Simulation summary

hafnium niobium carbide (HfNbC<sub>2</sub>) in P4/mmm | r²SCAN | imaginary part of the interband dielectric function at 3 eV: 12 | imaginary part of the interband dielectric function at 5 eV: 11
intermetallic In<sub>4</sub>Ga<sub>4</sub>Sn in I4/mmm | r²SCAN | imaginary part of the interband dielectric function at 0.5 eV: 116 | imaginary part of the interband dielectric function at 0.75 eV: 49 | imaginary part of the interband dielectric function at 1 eV: 45 | imaginary part of the interband dielectric function at 1.25 eV: 50 | imaginary part of the interband dielectric function at 1.5 eV: 41 | imaginary part of the interband dielectric function at 2 eV: 17
strontium nickel indium germanide (Sr<sub>3</sub>NiIn<sub>3</sub>Ge<sub>2</sub>) in P-62m | r²SCAN | imaginary part of the interband dielectric function at 0.5 eV: 27 | imaginary part of the interband dielectric function at 0.75 eV: 19 | imaginary part of the interband dielectric function at 1 eV: 25 | imaginary part of the interband dielectric function at 1.25 eV: 29 | imaginary part of the interband dielectric function at 1.5 eV: 27 | imaginary part of the interband dielectric function at 2 eV: 24
Sc10Ge4N3 in I4/mmm | r²SCAN | imaginary part of the interband dielectric function at 3 eV: 11 | imaginary part of the interband dielectric function at 5 eV: 9.5
intermetallic Ti<sub>3</sub>Rh<sub>4</sub>Cu in R-3m | r²SCAN | imaginary part of the interband dielectric function at 0.5 eV: 51 | imaginary part of the interband dielectric function at 0.75 eV: 38 | imaginary part of the interband dielectric function at 1 eV: 36 | imaginary part of the interband dielectric function at 1.25 eV: 28 | imaginary part of the interband dielectric function at 1.5 eV: 24 | imaginary part of the interband dielectric function at 2 eV: 21
intermetallic YIrIn in P-62m | r²SCAN | imaginary part of the interband dielectric function at 3 eV: 17 | imaginary part of the interband dielectric function at 5 eV: 8.9
Sc3ZnO in Cmcm | r²SCAN | imaginary part of the interband dielectric function at 0.5 eV: 66 | imaginary part of the interband dielectric function at 0.75 eV: 39 | imaginary part of the interband dielectric function at 1 eV: 26 | imaginary part of the interband dielectric function at 1.25 eV: 20 | imaginary part of the interband dielectric function at 1.5 eV: 16 | imaginary part of the interband dielectric function at 2 eV: 13
barium gold aluminum silicide (Ba<sub>2</sub>Au<sub>3</sub>Al<sub>4</sub>Si) in P-4m2 | r²SCAN | imaginary part of the interband dielectric function at 3 eV: 11 | imaginary part of the interband dielectric function at 5 eV: 5.5
ordered Sr<sub>0.5</sub>Ca<sub>0.5</sub>Mg<sub>2</sub> in F-43m | r²SCAN | imaginary part of the interband dielectric function at 3 eV: 6.9 | imaginary part of the interband dielectric function at 5 eV: 2.0
Ti<sub>2</sub>SiN in P6<sub>3</sub>/mmc | r²SCAN | imaginary part of the interband dielectric function at 3 eV: 16 | imaginary part of the interband dielectric function at 5 eV: 9.8
LaNiRhSbP in P4/nmm | r²SCAN | imaginary part of the interband dielectric function at 3 eV: 14 | imaginary part of the interband dielectric function at 5 eV: 8.3
PdAuGe2 in P21/m | r²SCAN | imaginary part of the interband dielectric function at 3 eV: 13 | imaginary part of the interband dielectric function at 5 eV: 6.9
intermetallic BaMg<sub>12</sub>Au<sub>6</sub> in R-3m | r²SCAN | imaginary part of the interband dielectric function at 3 eV: 5.8 | imaginary part of the interband dielectric function at 5 eV: 2.6
intermetallic Ag<sub>2</sub>AuZnGa in P2<sub>1</sub>/m | r²SCAN | imaginary part of the interband dielectric function at 0.5 eV: 104 | imaginary part of the interband dielectric function at 0.75 eV: 69 | imaginary part of the interband dielectric function at 1 eV: 39 | imaginary part of the interband dielectric function at 1.25 eV: 30 | imaginary part of the interband dielectric function at 1.5 eV: 21 | imaginary part of the interband dielectric function at 2 eV: 19
lithium zirconium sulfide (Li<sub>5</sub>Zr<sub>3</sub>S<sub>8</sub>) in R-3m | r²SCAN | imaginary part of the interband dielectric function at 0.5 eV: 0.81 | imaginary part of the interband dielectric function at 0.75 eV: 0.16 | imaginary part of the interband dielectric function at 1 eV: 0.08 | imaginary part of the interband dielectric function at 1.25 eV: 0.95 | imaginary part of the interband dielectric function at 1.5 eV: 0.35 | imaginary part of the interband dielectric function at 2 eV: 0.91
intermetallic Ba<sub>2</sub>CaPt<sub>4</sub>In<sub>3</sub> in P-4m2 | r²SCAN | imaginary part of the interband dielectric function at 0.5 eV: 72 | imaginary part of the interband dielectric function at 0.75 eV: 37 | imaginary part of the interband dielectric function at 1 eV: 21 | imaginary part of the interband dielectric function at 1.25 eV: 25 | imaginary part of the interband dielectric function at 1.5 eV: 19 | imaginary part of the interband dielectric function at 2 eV: 11
intermetallic Mg<sub>3</sub>NiPd<sub>2</sub>Ga<sub>3</sub> in P-62m | r²SCAN | imaginary part of the interband dielectric function at 3 eV: 10 | imaginary part of the interband dielectric function at 5 eV: 5.5
intermetallic MgIr<sub>2</sub>Zn<sub>6</sub> in R-3m | r²SCAN | imaginary part of the interband dielectric function at 0.5 eV: 70 | imaginary part of the interband dielectric function at 0.75 eV: 31 | imaginary part of the interband dielectric function at 1 eV: 23 | imaginary part of the interband dielectric function at 1.25 eV: 19 | imaginary part of the interband dielectric function at 1.5 eV: 18 | imaginary part of the interband dielectric function at 2 eV: 15
cobalt gold selenide (CoAuSe<sub>2</sub>) in R-3m | r²SCAN | imaginary part of the interband dielectric function at 3 eV: 8.6 | imaginary part of the interband dielectric function at 5 eV: 7.7
MoSi2-type FeAl<sub>2</sub> | r²SCAN | imaginary part of the interband dielectric function at 3 eV: 28 | imaginary part of the interband dielectric function at 5 eV: 17
intermetallic SrMg<sub>8</sub>Rh<sub>4</sub> in I4/mmm | r²SCAN | imaginary part of the interband dielectric function at 3 eV: 12 | imaginary part of the interband dielectric function at 5 eV: 3.4
PaIrAl5 in P4/mmm | r²SCAN | imaginary part of the interband dielectric function at 3 eV: 11 | imaginary part of the interband dielectric function at 5 eV: 11
Nb2RhZn in Pmmm | r²SCAN | imaginary part of the interband dielectric function at 0.5 eV: 63 | imaginary part of the interband dielectric function at 0.75 eV: 51 | imaginary part of the interband dielectric function at 1 eV: 33 | imaginary part of the interband dielectric function at 1.25 eV: 29 | imaginary part of the interband dielectric function at 1.5 eV: 31 | imaginary part of the interband dielectric function at 2 eV: 25
MgHfPt6 in P4/mmm | r²SCAN | imaginary part of the interband dielectric function at 3 eV: 23 | imaginary part of the interband dielectric function at 5 eV: 9.9
Ru2TbCP in Cmcm, #63 | r²SCAN | imaginary part of the interband dielectric function at 3 eV: 16 | imaginary part of the interband dielectric function at 5 eV: 9.2
intermetallic Ca<sub>3</sub>Au<sub>4</sub>Al<sub>2</sub> in C2/m | r²SCAN | imaginary part of the interband dielectric function at 3 eV: 6.4 | imaginary part of the interband dielectric function at 5 eV: 5.3
strontium yttrium telluride (Sr<sub>3</sub>YTe<sub>4</sub>) in Cmmm | r2SCAN+rVV10 | imaginary part of the interband dielectric function at 0.5 eV: 0.21 | imaginary part of the interband dielectric function at 0.75 eV: 0.50 | imaginary part of the interband dielectric function at 1 eV: 1.6 | imaginary part of the interband dielectric function at 1.25 eV: 0.86 | imaginary part of the interband dielectric function at 1.5 eV: 0.76 | imaginary part of the interband dielectric function at 2 eV: 0.60
intermetallic CuAgZn<sub>2</sub> in P4/mmm | r²SCAN | imaginary part of the interband dielectric function at 3 eV: 11 | imaginary part of the interband dielectric function at 5 eV: 4.2
intermetallic LaNiAu in P2<sub>1</sub>/c | r²SCAN | imaginary part of the interband dielectric function at 0.5 eV: 69 | imaginary part of the interband dielectric function at 0.75 eV: 39 | imaginary part of the interband dielectric function at 1 eV: 29 | imaginary part of the interband dielectric function at 1.25 eV: 28 | imaginary part of the interband dielectric function at 1.5 eV: 26 | imaginary part of the interband dielectric function at 2 eV: 21
intermetallic La<sub>2</sub>Pd<sub>3</sub>AuAl<sub>4</sub> in P-4m2 | r²SCAN | imaginary part of the interband dielectric function at 0.5 eV: 84 | imaginary part of the interband dielectric function at 0.75 eV: 46 | imaginary part of the interband dielectric function at 1 eV: 31 | imaginary part of the interband dielectric function at 1.25 eV: 24 | imaginary part of the interband dielectric function at 1.5 eV: 16 | imaginary part of the interband dielectric function at 2 eV: 12
intermetallic Mg<sub>7</sub>Ga<sub>2</sub> in P-31m | r²SCAN | imaginary part of the interband dielectric function at 3 eV: 3.9 | imaginary part of the interband dielectric function at 5 eV: 0.90
lanthanum iridium germanide (La<sub>3</sub>Ir<sub>2</sub>Ge<sub>4</sub>) in C2/m | r²SCAN | imaginary part of the interband dielectric function at 0.5 eV: 50 | imaginary part of the interband dielectric function at 0.75 eV: 31 | imaginary part of the interband dielectric function at 1 eV: 26 | imaginary part of the interband dielectric function at 1.25 eV: 23 | imaginary part of the interband dielectric function at 1.5 eV: 17 | imaginary part of the interband dielectric function at 2 eV: 12